Simulation summary

r2SCAN run on YNiH3 (space group Cmcm) finished: average volume per atom = 9.3 A^3/atom
r2SCAN run on Os6Ti2Sc6SrBaSb2 (space group Pmm2) finished: average volume per atom = 21.1 A^3/atom
r²SCAN+rVV10 run on ordered SrTe0.5S0.5 (space group R-3m) finished: average volume per atom = 31.8 A^3/atom
r²SCAN+D4 run on Li3Ag14IBr18 (space group P31m) finished: average volume per atom = 28.4 A^3/atom
r²SCAN+rVV10 run on SnSbSe2S2 (space group P-3m1) finished: average volume per atom = 24.9 A^3/atom
r²SCAN+U run on Ni9O10 (space group C2/m) finished: average volume per atom = 9.4 A^3/atom
r2SCAN run on scandium palladium antimonide (ScPd2Sb) (space group Fm-3m) finished: average volume per atom = 17.7 A^3/atom
r2SCAN run on AlCoGeO5 (space group Cc), no spin finished: average volume per atom = 9.0 A^3/atom
r²SCAN+rVV10 run on PrC12Br2 (space group Cmme) finished: average volume per atom = 14.2 A^3/atom
r²SCANh run on AgZn7Ta16O48 (space group C2/m) finished: average volume per atom = 11.5 A^3/atom
r2SCAN run on magnesium cobalt cadmium boride (MgCo8CdB8) (space group P21/m) finished: average volume per atom = 8.9 A^3/atom
HSE06 run on Be7MgSi8N16 (space group P1) finished: average volume per atom = 8.6 A^3/atom
r²SCAN+rVV10 run on In2ZnSiP4 (space group I-4) finished: average volume per atom = 21.9 A^3/atom
PBEsol run on scandium monogermanide (space group P63/mmc) finished: average volume per atom = 20.4 A^3/atom
r2SCAN run on LaB3N (space group I4/mmm) finished: average volume per atom = 11.9 A^3/atom
r²SCAN+rVV10 run on rubidium aluminum titanium oxide (RbAlTiO4) (space group P21/m) finished: average volume per atom = 12.9 A^3/atom